Computed values

crystal & symmetry & system & method & remark & result \\
\hline
SnCdSeTe & P63mc & - & r2SCAN+rVV10+SOC & - & calculated smallest direct gap 0.530 eV \\
CuAsSe & P-3m1 & - & DFT (PBEsol) & - & bulk modulus 75 GPa \\
Rb2SCl4IBr & I4mm & - & PET-MAD-S 1.6 (machine-learned potential) & without LO-TO splitting & highest zone-center phonon frequency 337 cm⁻¹ \\
ZrTeHCl & R3m & - & r2SCAN+D3(BJ) & without LO-TO splitting & highest zone-center phonon frequency 1144 cm⁻¹ \\
Cu3YAl2O6 & C2/m & - & DFT (PBEsol) & - & mean electron effective mass 0.65 electron masses \\
LiSbAs2 & I-42d & - & hybrid DFT (HSE06) & doubtful & mean electron effective mass 0.51 electron masses \\
Zr2N & I41/amd & - & DFT (LDA) & doubtful: it includes the strain energy of another functional's geometry & formation energy -1.53 eV per atom \\
Cd5OSe4 & I-4m2 & - & DFT (LDA) & - & hole mass (harmonic mean over directions) 0.110 m_e; shear modulus (Hill average) 14.44 GPa; Young's modulus (Hill average) 40.49 GPa; elastic constant C11 102.7 GPa; elastic constant C12 56.72 GPa \\
BaPt2Al2 & I4/mmm & - & r2SCAN+SOC & - & formation energy -0.97 eV per atom \\
Au8Mn3Cu & C2/m & - & HISS & - & net magnetic moment 1.14 μB per atom \\
Ni9FeSn2 & Immm & - & DFT (PBEsol) & - & net magnetic moment 0.37 μB per atom \\
ZrHf2Ru & P4mm & cell parameters taken from ZrTa2Ru & DFT (PBEsol) & - & resistivity times mean free path, ρλ (in the basal plane) 6.628 10⁻¹⁶ Ω m²; resistivity times mean free path, ρλ (along c) 10.79 10⁻¹⁶ Ω m² \\
HfVSn & I4/mmm & - & DFT (r2SCAN) & - & density of states within about 0.2 eV of the Fermi level 0.572 states/eV per atom \\
SrZrF6 & Fm-3m & - & PET-MAD-S 1.6 (machine-learned potential) & - & lowest optical phonon at the zone centre (negative if imaginary) 20.40 cm⁻¹ \\
AuPSe2 & Pm & - & HSE06+D3(BJ) & - & calculated band gap 0.55 eV \\
Cs2AcLaSe4 & P2/m & - & hybrid DFT (HSE06) & - & highest zone-centre vibration of the computed cell 151.1 cm⁻¹ \\
half-Heusler HfPdSn & - & under biaxial strain of -2.4% in the (111) plane & PBEsol on HSE06 bands with spin–orbit coupling & - & electron mobility at 300 K (mean over directions) 246.0 cm²/(V s); electron mobility at 300 K (in the strained plane, on average) 230.7 cm²/(V s); electron mobility at 300 K (normal to the strained plane) 276.6 cm²/(V s); hole mobility at 300 K (mean over directions) 174.0 cm²/(V s); hole mobility at 300 K (in the strained plane, on average) 212.9 cm²/(V s); hole mobility at 300 K (normal to the strained plane) 95.97 cm²/(V s) \\
Pt2InZn & Pmmm & - & DFT (PBEsol) & - & calculated band gap 0.00 eV \\
Ti2H & C2/m & - & hybrid DFT (HSE06) & - & volume 11.8 Å³ per atom \\
Ta3WCo2 & Fmm2 & +0.75% biaxial strain in the (001) plane & EAM (force field) & without LO-TO splitting & highest zone-center phonon frequency 307 cm⁻¹ \\
Cs2Ca2AsBi & P4mm & - & DFT (PBEsol) & - & bulk modulus 18 GPa \\
FeCo3Pd2 & P2/m & - & DFT (PBEsol) & - & formation energy 0.07 eV per atom \\
VP2 & C2/m & uniaxial [001] strain of +1.6% & r2SCAN+D3(BJ) & - & volume 13.5 Å³ per atom \\
ordered ZrNbSn0.75Ge0.25 & Amm2 & - & PET-OMat-S (machine-learned potential) & - & bulk modulus 127 GPa \\